DFT results

At the DFT (r2SCAN) level, an In atom (bonded to 6 O; 3.44 Å from the defect) at interstitial H (charge +1; as a hydroxyl; nearest metals In at 2.4 Å, In at 2.4 Å, In at 3.0 Å, Ga at 3.1 Å and Ga at 3.1 Å) in In-Ga-O in the amorphous phase (In:Ga at. ratio 2:1) (remark: such values missed their lab check, which had only other elements; a learned potential made the glass) shows a ¹¹⁵In quadrupolar coupling constant C_Q of 147 MHz and a quadrupolar asymmetry parameter η_Q of 0.28.